## monolayer ZrS2 on a polar monolayer of α-In2Se3-type In2Te3, 2×2 on √3×√3 cells, rotated by 30°, the polar layer strained to fit, the polar layer's dipole away from ZrS2, which lies on its sixfold side
HSE06 on r²SCAN+rVV10 geometries results
remark: not checked against measurements
valence band maximum relative to the vacuum above (at 0.40 of the way from Γ to K in the supercell's folded zone): -5.923 eV
layer 1 character of the valence-band maximum (bottom layer = 1): 100 %
layer 2 character of the valence-band maximum (bottom layer = 1): 0.00 %
energy of the conduction band bottom at the supercell zone center relative to the top-side vacuum: -5.119 eV
wavefunction weight on layer 1 from the bottom at the conduction band edge Ec: 1 %
wavefunction weight on layer 2 from the bottom at the conduction band edge Ec: 99 %

## Rh atom inserted into amorphous Ta2O5, +2 charge state, Fermi level at the middle of the gap, averaged over supercells using the most stable site in each
r²SCAN+rVV10 on r²SCAN geometries results
remark: not checked against measurements; a learned potential made the glass
solution energy with respect to elemental bulk Rh: 1.12 eV
solution energy referenced to the isolated Rh atom: -4.67 eV

## monoclinic zirconium(IV) oxide (space group P2_1/c), carbon-on-oxygen substitution (CO), O site with Zr coordination number 4 and average bond distance 2.21 Å, supercell moment 1 μB for charge +1, 0 μB for charge 0, metastable atomic arrangement for charge +1
DD-r²SCAN results
remark: one charge is never the lowest (negative U); the host also self-traps holes; such values missed their lab check
vertical optical emission energy, defect to valence band, charge 0 before capture: 2.09 eV
vertical photoionization energy for hole emission from charge state +1: 4.49 eV

## hydroxylated monoclinic-phase HfO2 (-111), OH site density 2.3 per nm² terminal plus 2.3 per nm² bridging, reaction O-H* + SiH3(NiPr2) → O-SiH3* + HNiPr2 (first ligand exchange), cell cross-section 1.31 nm² parallel to the surface
r²SCAN+rVV10 results
remark: not checked against measurements
precursor-state adsorption energy before reaction (negative = bound): -1.02 eV
net reaction energy including product desorption, from separated reactants to separated products: -0.99 eV
overall reaction energy at the best site found, separated reactants to separated products: -1.08 eV

## amorphous In2O3, O atom (neighbours In at 2.10 Å (which has 5 O), In at 2.10 Å (4 O), In at 2.26 Å (5 O), In at 2.34 Å (5 O); 2.89 Å from the defect) at an O vacancy holding one H (charge 0; as H on metal; the missing O was bonded to 4 In; nearest metals In at 2.4 Å, In at 2.5 Å, In at 2.5 Å, In at 2.5 Å and In at 2.6 Å)
LAK on r²SCAN geometries results
remark: a learned potential made the glass; it may ionize in a larger cell; this form is never the stable one in HSE06
l = 0 component of the spin population in the atom's PAW augmentation sphere: 0.006 electrons
atomic p spin population (PAW sphere): 0.048 electrons

## clean amorphous InGaZnO4 surface, reaction ZnEt2 → ZnEt* + Et* (dissociative adsorption), calculated in a cell of 1.16 square nanometers
r²SCAN+rVV10 results
remark: one patch of a glass that a learned potential made
equilibrium length of the product's newly created Zn-O bond: 2.10 Å
equilibrium length of the product's newly created C-Zn bond: 1.99 Å

## reaction Ru(cyclo[C(C(CH3)2)CHCHC(CH3)CHCH])* → Ru* + cyclo[C(C(CH3)2)CHCHC(CH3)CHCH]* on Ru(0001)
harmonic transition-state theory on RPBE//rev-vdW-DF2 results
remark: an adsorbate's ring lies on the surface, and has nearly left its metal; the barrier may be too low, as DFT didn't follow the whole path
log10(kf/s⁻¹) at 200 °C: 5.6
log10(kf/s⁻¹) at 300 °C: 6.7
log10(kf/s⁻¹) at 400 °C: 7.4

## elemental iron (Fe) (space group Im-3m), Ni on Fe's site at the 1/2⟨111⟩ edge dislocation, 1/2⟨111⟩(110) slip system, dislocation line along ⟨112⟩, one defect every 7.0 Å along the dislocation
RPBE results
remark: functionals differ widely in iron
Hirshfeld-projected atomic moment of nickel at the dislocation core: 0.81 μB

## rocksalt magnesium monoxide, hafnium-on-magnesium substitution (HfMg), charge +1, spin 1/2, about D4h symmetry, nucleus: Hf with 6 O at 2.08 to 2.17 Å, part of the defect and with the most spin
r²SCAN on HSE06 geometries results
remark: hardly checked against measurements for such a metal; the orbital term is left out, and may be large; the isotropic part lacks core polarization
isotropic hyperfine coupling constant of ¹⁷⁷Hf: -95.9 MHz
axial part (A∥ − A_iso)/2 of the ¹⁷⁷Hf hyperfine tensor: -15.2 MHz

## regular silicon-silicon bond with extra oxygen close to the interface between SiO2 and Si(001) (model 2), Si side of interface 1, d = 1.9 Å
HSE06 hybrid DFT results
remark: one site in one model; not checked against measurements
energy released on binding a free O atom, with the defect in charge state 0 both before and after: 7.25 eV
O detachment energy to a free atom (electron chemical potential at the Si valence band top, positive if bound): 7.25 eV
Eb vs. free O atom (EF at Si midgap, positive if bound): 7.25 eV
Eb vs. free O atom (EF = EC of Si, positive if bound): 7.25 eV

## SiO2(101) (α-cristobalite) with 4.9 single silanols/nm², post-modified with 1.2 HF/nm², recoil ejection of H2O from the surface, 1.63 nm² cell at 0 K, H2O (no covalent bonds to the surface, H 0.12 Å under the highest atom) kicked as a whole along the outward normal
HSE06 on r²SCAN geometries results
remark: not checked against measurements
frozen-fragment dissociation energy for loss of neutral H2O: 0.78 eV

## gas-phase reaction Hf(OMe)3(OtBu) → Hf(OMe)3 + OtBu
a collision-limit estimate on PBE0-D3(BJ) results
remark: not checked against measurements
upper-limit estimate of log10(k∞ / s⁻¹) at T = 200 °C: -32.3
upper-limit estimate of log10(k∞ / s⁻¹) at T = 300 °C: -23.0
upper-limit estimate of log10(k∞ / s⁻¹) at T = 400 °C: -16.5

## Sn substituting for Al at the coincidence interface of Al-terminated θ-CuAl2(001) with two sheets of graphene, one solute in every 1.08 nm², 3:20 surface cells coincident, 15° twist, graphene lattice strained by 3.5% and -0.4%
r²SCAN+rVV10 results
remark: not checked against measurements; an idealized interface, with no sites tried inside the graphene
free-surface segregation energy (substitutional, bulk CuAl2 reference, solute on the CuAl2 fracture face, negative = binding): -0.81 eV

## clean In-adatom InN(000-1)-(2×2) surface, reaction N2H4(g) → N2H3* + H* (dissociative adsorption; N2H3 goes to the In adatom and H to the N rest atom) at an adatom and the nearest rest atom (bare In and bare N), cell cross-section 1.30 nm² parallel to the surface
r²SCAN+rVV10 results
remark: not checked against measurements
precursor-state adsorption energy before reaction (negative = bound): -1.52 eV
reaction energy relative to the separated reactants: -2.50 eV

## the reaction CCCC* → CCC* + C* on Al/Co-terminated CoAl(110)
harmonic transition-state theory on rev-vdW-DF2 results
remark: this method missed its lab check on barriers; the program warned about an electronic state
common logarithm of the rate constant of the back reaction in s⁻¹ per site, at 300 °C and unit coverages: -0.8

## gaseous Ge(OEt)4, name: tetraethoxygermane
binary-encounter-Bethe (BEB) theory on G0W0 levels//ωB97X-D3(BJ) results
remark: this method missed its lab check
total electron ionization (EI) cross-section maximum: 33.5 Å²